First-principles data

The etch step (*N)SiF3 + H(g) → *NH + SiF3(g) (H• breaking the last Si-N back bond, from the N side; once the site has reacted with 2 HF) on β-Si3N4(0001) with 6.0 × 10¹⁴ F/cm² and 6.0 × 10¹⁴ NH/cm² (1.50 nm² cell) was studied in r2SCAN+rVV10, where its zero-point vibrational energy (ZPVE) correction to the reaction energy, with reactants and products at infinite separation equals 0.23 eV.

The reaction AsH2* + H* → AsH* + H2(g) (elimination from an adsorbed fragment; the group's H leaves with the other site's H) at two bonded surface atoms (Ge-AsH2 and Ge-H) on H-terminated Ge(110) except at the reaction site (1.36 nm² cell) was studied in r2SCAN+rVV10 (remark: the path's product lies well above the lowest), where its ZPE correction to the reaction energy, with separated products as the final state equals -0.16 eV.

The etch step (*O)2(*SiCl)SiCl + Cl(g) → (*O)(*SiCl)SiCl2 + *O• (Cl• breaking the Si-O back bond, from the Si side; O inserted in two of its back bonds) on dimer-reconstructed Si(100)-(2×1) surface with each dimer atom capped by one Cl (1.18 nm² cell) was studied in r2SCAN+rVV10 (remark: other bonds change too; without the halogen atom's spin-orbit coupling), where its zero-point contribution to the reaction energy, referenced to the separated reactants and taken to the product equals 0.02 eV.

The reaction W-O + HBr → W-Br + H-O of one molecule with one W-O bond in glassy WO3 (at one 1.7 Å bond picked for a low transition state, with the attacked W bonded to 5 O, and the leaving O to 1 W) was studied in r2SCAN+rVV10 (remark: a learned potential made the glass; other bonds change too; its cells are open ones, with large voids; the attacked bond doesn't fully break), where its ΔE_ZPE for the reaction (starting from the free gas and the empty glass) equals 0.13 eV.

The reaction Si-O + NH3 → Si-NH2 + H-O of one molecule with one Si-O bond in SiO2 in a low-density amorphous state (at one 1.61 Å bond picked as typical, with the attacked Si bonded to 4 O, and the leaving O to 2 Si at an angle of 146° to the bond) was studied in r2SCAN+rVV10 (remark: the glass is a bond-switching model), where its ΔE_ZPE for the reaction (starting from the free gas and the empty glass) equals 0.08 eV.

The reaction Sr-O + HCl → Sr-Cl + H-O of one molecule with one Sr-O bond in glassy SrTiO3 (at one 2.59 Å bond picked as typical, with the attacked Sr bonded to 7 O, and the leaving O to 1 Ti and 3 Sr at angles of 89°, 97° and 110° to the bond) was studied in r2SCAN+rVV10 (remark: a learned potential made the glass; other bonds change too; the molecule falls apart with no barrier; includes a lasting rearrangement of the glass), where its ΔE_ZPE for the reaction (starting from the free gas and the empty glass) equals 0.15 eV.

Within r2SCAN+rVV10, the reaction Ga-O + HCl → Ga-Cl + H-O of one molecule with one Ga-O bond in amorphous InGaZnO4 (at one 1.87 Å bond picked as typical, with the attacked Ga bonded to 5 O, and the leaving O to 1 Ga, 2 Zn and 1 In at angles of 103°, 106° and 131° to the bond) (remark: a learned potential made the glass; other bonds change too; the molecule falls apart with no barrier; the attacked bond doesn't fully break) is found to have a ΔE_ZPE for the reaction (starting from the free gas and the empty glass) of 0.17 eV.

Within r2SCAN+rVV10, the reaction In(CH3)2* + H* → InCH3* + CH4(g) (elimination from an adsorbed fragment; the group's CH3 leaves with the other site's H) at two bonded surface atoms (In-H and N-In(CH3)2) on otherwise clean InN(10-10) surface (1.61 nm² cell) (remark: the initial surface has a lower form; the surface rearranged as it relaxed) is found to have a ZPE correction to the reaction energy, with separated products as the final state of 0.06 eV.

Within r2SCAN+rVV10, the reaction GeH4 → GeH3* + H* (dissociative adsorption) on bare Co(0001) (0.84 nm² cell) is found to have a ΔE_ZPE of the product state, referenced to the separated reactants of -0.05 eV.

Within r2SCAN+rVV10, the etch step ClF3(g) → ClF2 (on 1 As and 1 In) + F (on 1 In) (ClF3 breaking its Cl-F bond) on pristine InAs(110) (1.57 nm² cell) is found to have a vibrational zero-point correction to the product energy with respect to the infinitely separated reactants of -0.02 eV.

The reaction O-H* + MoF6 → O-MoF5* + HF (first ligand exchange) on hydroxylated monoclinic HfO2(-111) with 2.3×10¹⁴ cm⁻² terminal and 2.3×10¹⁴ cm⁻² bridging OH groups (1.31 nm² cell) was studied in r2SCAN+rVV10 (remark: a surface atom is also pulled from its site; other bonds change too), where its ZPE contribution to the overall reaction energy, with reactants and products both at infinite separation equals -0.05 eV.

Within r2SCAN+rVV10, the reaction C2H5* + H* → C2H6(g) (recombinative desorption) at two neighbouring top atoms (N-C2H5 and N-H) on GaN(000-1) with co-adsorbed H on surrounding sites (H on three top atoms in four, 1.05 nm² cell) is found to have a ZPE correction to the reaction energy, with separated products as the final state of -0.15 eV.

Within r2SCAN+rVV10, the etch step (*Cl)(*PCl)InCl2 → the surface without it + InCl3(g) (InCl3 leaving; once the site has reacted with 3 Cl2) on bare InP(110) (1.47 nm² cell) is found to have a ZPE correction to ΔEr to the separated products of -0.03 eV.

Within r2SCAN+rVV10, the etch step H(g) → H (on the site's neighbour Ge), with the surface's Ge-Ge parted (the first reaction of H• near the Ge-Ge back bond of (*Ge)(*Si)GeH2; once the site has reacted with 1 H2) on Si0.5Ge0.5(100)-(2×1), with one H on each dimer atom (near the site: one Ge that starts bonded to Si at 2.39, Ge at 2.43, Ge at 2.44 and Ge at 2.45 Å, 1.22 nm² cell) (remark: one random arrangement of the alloy) is found to have a vibrational zero-point correction to the product energy with respect to the infinitely separated reactants of 0.18 eV.

The reaction In-O + H2S → In-SH + H-O of one molecule with one In-O bond in glassy In2O3 (at one 2.14 Å bond picked as typical, with the attacked In bonded to 6 O, and the leaving O to 3 In at angles of 100° and 118° to the bond) was studied in r2SCAN+rVV10 (remark: a learned potential made the glass; other bonds change too; the molecule falls apart with no barrier; the attacked bond doesn't fully break), where its ΔE_ZPE for the reaction (starting from the free gas and the empty glass) equals 0.21 eV.

The ligand transfer F* + SiCl4 → Cl* + SiFCl3, which hands Cl to a top Al atom (originally bonded to 2 O and 2 F; already with 1 Cl in place of as many F) on fluorinated α-phase Al2O3(0001) with 10.2 F per square nanometre (1.37 nm² cell) was studied in r2SCAN+rVV10 (remark: other bonds change too; the product has a lower form; the starting surface has a lower form), where its ZPE(separated products) − ZPE(separated reactants) equals 0.01 eV.

The reaction AlCl3 → AlCl2* + Cl* (dissociative adsorption) on bare Ta(110) surface (1.23 nm² cell) was studied in r2SCAN+rVV10 (remark: other bonds change too), where its ΔE_ZPE of the product state, referenced to the separated reactants equals 0.00 eV.

Within r2SCAN+rVV10, the etch step HBr(g) → Br (on 1 Y) + H (on 1 O) (HBr splitting its H-Br bond, starting over Y and O) on hydroxylated bixbyite Y2O3(111), with 3.1 bridging OH per nm² (1.94 nm² cell) is found to have a zero-point contribution to the reaction energy, referenced to the separated reactants and taken to the product of 0.15 eV.